Computed values

According to ωB97M-V//ωB97X-D3(BJ), the gas-phase reaction Ru(CH2CHCH2)2(cod) + AlCl3 → Ru(CH2CHCH2)Cl(cod) + Al(CH2CHCH2)Cl2 (cod: 1,5-cyclooctadiene) has an Eckart transmission coefficient for the highest-energy transition state at 100 °C of 1, an Eckart transmission coefficient for the highest-energy transition state at 200 °C of 1, an Eckart transmission coefficient for the highest-energy transition state at 300 °C of 1 and an Eckart transmission coefficient for the highest-energy transition state at 400 °C of 1.

At the ωB97M-V//ωB97X-D3(BJ) level, the gas-phase conversion of Ta(CH<sub>3</sub>)<sub>3</sub>ClI to Ta(CH<sub>3</sub>)<sub>3</sub>I<sub>2</sub> via protonolysis by HI with release of HCl shows an Eckart transmission coefficient for the highest-energy transition state at 100 °C of 1.1, an Eckart transmission coefficient for the highest-energy transition state at 200 °C of 1.1, an Eckart transmission coefficient for the highest-energy transition state at 300 °C of 1 and an Eckart transmission coefficient for the highest-energy transition state at 400 °C of 1.

According to ωB97M-V//ωB97X-D3(BJ), the gas-phase protolysis MoF5 + HCOOH → Mo(HCOO)F4 + HF has an Eckart transmission coefficient for the highest-energy transition state at 100 °C of 1, an Eckart transmission coefficient for the highest-energy transition state at 200 °C of 1, an Eckart transmission coefficient for the highest-energy transition state at 300 °C of 1 and an Eckart transmission coefficient for the highest-energy transition state at 400 °C of 1.

At the ωB97M-V//ωB97X-D3(BJ) level, the gas-phase conversion of BBr<sub>2</sub>NH<sub>2</sub> to BBr(NH<sub>2</sub>)<sub>2</sub> via protonolysis by NH<sub>3</sub> with release of HBr shows an Eckart transmission coefficient for the highest-energy transition state at 100 °C of 1, an Eckart transmission coefficient for the highest-energy transition state at 200 °C of 1, an Eckart transmission coefficient for the highest-energy transition state at 300 °C of 1 and an Eckart transmission coefficient for the highest-energy transition state at 400 °C of 1.

At the ωB97M-V//ωB97X-D3(BJ) level, the gas-phase reaction between SiH(CH<sub>3</sub>)<sub>3</sub> and NH<sub>2</sub> yielding SiH(CH<sub>2</sub>)(CH<sub>3</sub>)<sub>2</sub> and NH<sub>3</sub> by abstraction shows an Eckart transmission coefficient for the highest-energy transition state at 100 °C of 9.4, an Eckart transmission coefficient for the highest-energy transition state at 200 °C of 3.8, an Eckart transmission coefficient for the highest-energy transition state at 300 °C of 2.5 and an Eckart transmission coefficient for the highest-energy transition state at 400 °C of 1.9.

At the ωB97M-V//ωB97X-D3(BJ) level, the gas-phase protolysis Pt(CH3O)(CH3)2Cp + CH3OH → Pt(CH3O)2(CH3)Cp + CH4 shows an Eckart transmission coefficient for the highest-energy transition state at 100 °C of 2.1, an Eckart transmission coefficient for the highest-energy transition state at 200 °C of 1.6, an Eckart transmission coefficient for the highest-energy transition state at 300 °C of 1.3 and an Eckart transmission coefficient for the highest-energy transition state at 400 °C of 1.2.

According to ωB97M-V//ωB97X-D3(BJ), the gas-phase abstraction reaction between Cu(Me-amd) and chlorine atoms producing Cu(CH<sub>3</sub>NC(CH<sub>3</sub>)NCH<sub>2</sub>) plus HCl (Me-amd: N,N'-dimethylacetamidinate) has an Eckart transmission coefficient for the highest-energy transition state at 100 °C of 1, an Eckart transmission coefficient for the highest-energy transition state at 200 °C of 1, an Eckart transmission coefficient for the highest-energy transition state at 300 °C of 1 and an Eckart transmission coefficient for the highest-energy transition state at 400 °C of 1.

According to ωB97M-V//ωB97X-D3(BJ), the gas-phase protolysis NbCp(CO)4 + HCl → NbCl(CO)4 + CpH has an Eckart transmission coefficient for the highest-energy transition state at 100 °C of 1.1, an Eckart transmission coefficient for the highest-energy transition state at 200 °C of 1, an Eckart transmission coefficient for the highest-energy transition state at 300 °C of 1 and an Eckart transmission coefficient for the highest-energy transition state at 400 °C of 1.